[r2SCAN ΔSCF on HSE06 geometries] a-HfO2/a-Al2O3 stack, Al atom (bonded to 5 O at 1.80 to 2.00 Å; 2.6 Å from the defect's centre; 3.3 Å into the amorphous Al2O3 from the interface) at an O vacancy (charge +2; 3.1 Å into the amorphous Al2O3 from the interface) in a stack (remark: atoms' shifts narrowly missed their lab check; one small model of the interface; atoms move off their sites; the defect has rebonded away from its first site; the frozen core made Al's shifts 12% off in test molecules): ΔEB(Al 2p) relative to the same atom in the defect-free system = 1.23 eV
[PBEsol ΔSCF on r2SCAN geometries] zincblende aluminum arsenide, S atom occupying an As lattice site (S_{As}), charge +1, atom: Al with 3 As at 2.44 Å and 1 S at 2.47 Å, 2.5 Å from the defect (remark: such values missed their lab check, which had only other elements; one k-point can split like atoms by about 0.3 eV): Al 2p core-level shift relative to the perfect crystal = 0.83 eV
[HSE06 ΔSCF on r2SCAN geometries] alpha-Al2O3 (R-3c), Cl on O's site next to Mg on Al's site, charge 0, atom: Al with 5 O at 1.78 to 2.01 Å and 1 Cl at 2.12 Å, 2.1 Å from the defect (remark: such values missed their lab check, which had only other elements): Al 2p core-level shift relative to the perfect crystal = 0.07 eV